{"compound": "ordered MgS0.5Te0.5", "space_group": "R3m", "system": "strained +4.5% in shear between [1-100] and [0001]", "method": "r²SCAN", "average nearest-neighbor distance ⟨dNN⟩ [Å]": 2.559, "minimum distance from Te to its nearest neighbors [Å]": 2.712, "maximum distance from Te to its first-shell neighbors [Å]": 2.789}
{"compound": "Cu5Ti", "space_group": "Cmmm", "system": "same cell size and shape as TiPt5", "method": "r²SCAN", "average nearest-neighbor distance ⟨dNN⟩ [Å]": 2.755, "average of the 12 shortest interatomic distances from the Cu site [Å]": 2.778}